DFT results

compound & symmetry & functional & remark & formation enthalpy [eV atom⁻¹] \\
\hline
TaReSi & P-62m & DFT-r2SCAN & - & -0.52 \\
Fe4PdPt3 & I4/mmm & DFT (LDA) & doubtful: it includes the strain energy of another functional's geometry & -0.07 \\
K$_{2}$LiInBr$_{2}$Cl$_{4}$ & P1 & DFT-r2SCAN & - & -1.80 \\
Cd$_{2}$MgS$_{2}$Te & P3m1 & rSCAN & doubtful: it includes the strain energy of another functional's geometry & -0.92 \\
B4N3P & Cm & vdW-DF-C09 & doubtful: it includes the strain energy of another functional's geometry & -0.94 \\
LiSnN & P6$_{3}$mc & DFT-r2SCAN & - & -0.30 \\
Hg$_{2}$Ge$_{2}$N$_{3}$As & C2 & DFT-PBEsol & - & 0.30 \\
CsRbHfCl$_{6}$ & F$\bar{4}$3m & r2SCAN+D3(BJ)-ATM & - & -2.37 \\
ScIrCoAl & F$\bar{4}$3m & TPSS & doubtful: it includes the strain energy of another functional's geometry & -0.76 \\
thallium(III) phosphate (TlPO$_{4}$) & I$\bar{4}$ & DFT-PBEsol & - & -1.61 \\
CuFeSb & P4/nmm & DFT-PBEsol & - & 0.02 \\
niobium monotelluride (NbTe) & P$\bar{6}$m2 & DFT-r2SCAN & - & -0.20 \\
RbCdIrCl$_{6}$ & P312 & DFT-PBEsol & - & -1.11 \\
CaMg$_{2}$Ni$_{2}$ & I4/mmm & DFT (LDA) & - & -0.10 \\
MgAg2SiS4 & Pmn21 & WC & doubtful: it includes the strain energy of another functional's geometry & -0.67 \\
SnGeBi$_{2}$Te$_{5}$ & R3m & r2SCAN+rVV10 & - & -0.20 \\